Task: estimate the MACE-MPA-0 (machine-learned potential) result for the (0 1 0) monoclinic Cu₂GeO₃ surface (space group Cc) (10.6 Å film).
Answer: surface energy per unit area 0.58 J m-2

Task: estimate the DFT-HSE06 result for the (0 0 1) monoclinic Pt₂Ca₅ surface (space group C2/c) (7.5 Å film) (remark: doubtful: it includes the strain energy of another functional's geometry).
Answer: surface energy per unit area 0.71 J m-2

Task: estimate the DFT-r2SCAN result for the (1 0 0) tetragonal Zn₂Ag₂Ba surface (space group I4/mmm) (9.4 Å film).
Answer: surface energy per unit area 0.69 J m-2

Q: What does DFT-HSE06 give for the (11-20) surface of HfTiN2 (space group R-3m) (6.2 Å film) (remark: doubtful: it includes the strain energy of another functional's geometry)?
A: The surface energy per unit area is 2.97 J m-2.

Task: estimate the DFT (LDA) result for the (1 0 0) orthorhombic ScYSb₂ surface (space group Pmmn) (8.4 Å film) (remark: doubtful: it includes the strain energy of another functional's geometry).
Answer: surface energy per unit area 1.25 J m-2

Task: estimate the MS0 result for the (001) surface of BaSnS3 (space group Pnma) (21.8 Å film) (remark: doubtful: it includes the strain energy of another functional's geometry).
Answer: surface energy per unit area 0.58 J m-2

Q: What does DFT-HSE06 give for the (1 1 0) cubic InMgLi₂ surface (space group Fm-3m) (14.1 Å film) (remark: doubtful: it includes the strain energy of another functional's geometry)?
A: The surface energy per unit area is 0.72 J m-2.

Q: What does DFT (LDA) give for the (1 1 0) tetragonal Ir₃HfSc₂ surface (space group P4/mmm) (8.8 Å film) (remark: doubtful: it includes the strain energy of another functional's geometry)?
A: The surface energy per unit area is 2.42 J m-2.

Task: estimate the DFT-HSE06 result for the (10-10) hexagonal Cd₃S₂Se surface (space group P6₃mc) (10.9 Å film).
Answer: surface energy per unit area 0.33 J m-2

Task: estimate the N12 result for the (10-10) surface of PdSn (space group P63/mmc) (3.5 Å film) (remark: doubtful: it includes the strain energy of another functional's geometry).
Answer: surface energy per unit area 0.88 J m-2

Task: estimate the r²SCAN+SOC result for the (11-20) rhombohedral InZn₂Sr surface (space group R3m) (4.4 Å film).
Answer: surface energy per unit area 0.75 J m-2

Q: What does DFT-r2SCAN give for the (11-20) rhombohedral V₃HfC₄ surface (space group R-3m) (4.5 Å film)?
A: The surface energy per unit area is 3.32 J m-2.